First-principles data

Formula  Case  Theory  Remark  Initial-state O 1s core-level binding energy shift relative to the O average in the defect-free film [eV]  Initial-state O 1s core-level shift (CLS) from the same atom's binding energy in the pristine structure [eV]
low-density amorphous structure of InGaZnO4 at 4.75 grams per cubic centimetre  O atom (bonded to 2 In, 1 Ga and 1 Zn; 2.74 Å from the defect) at an O vacancy holding two H (charge 0; as two H on metals; the missing O was bonded to 2 In, 1 Ga and 1 Zn; nearest metals In at 2.0 Å, Ga at 2.3 Å, In at 2.5 Å, Zn at 2.5 Å and Zn at 3.4 Å)  r2SCAN  not checked against measurements; a learned potential made the glass; with the core hole its sign may differ  0.48  -0.01
amorphous In-Ga-Zn oxide (In:Ga:Zn = 1:3:2)  O atom (bonded to 1 In, 1 Ga and 1 Zn; 3.26 Å from the defect) at an O vacancy (charge 0; the missing O was bonded to 1 In and 2 Ga; nearest metals Ga at 1.5 Å, Ga at 1.6 Å, In at 2.7 Å, Zn at 3.3 Å and In at 3.5 Å)  r2SCAN  not checked against measurements; a learned potential made the glass; with the core hole its sign may differ  -0.08  -0.22